ωB97M-V/SMD//B3LYP-D4 gives the intermediate in the aqueous oxidation of the Si-P bond of SiH2(OH)-PH2 (a cluster model of phosphorus-doped silicon) by HO2⁻ (3 further explicit waters, etchant at 1 mol/L, multistep oxidation; at this point: adduct) a Si-P WBO (bond to leaving group) of 0.71, an intrinsic atomic orbital partial charge on the central silicon atom of 1.11 e and a q$_{IAO}$(leaving P) of -0.36 e. ωB97M-V/SMD//B3LYP-D4 gives the first transition state in the aqueous cleavage of the Si-P bond of SiH2(OH)-PH2 (a cluster model of phosphorus-doped silicon) by HF (3 further explicit waters, etchant at 1 mol/L, associative path; at this point: Si-F forms and 2 H transfers) a Si-P WBO (bond to leaving group) of 0.91, an intrinsic atomic orbital partial charge on the central silicon atom of 1.03 e, a q$_{IAO}$(leaving P) of -0.23 e and a Wiberg bond index (WBI) for the incipient Si–F bond of 0.33.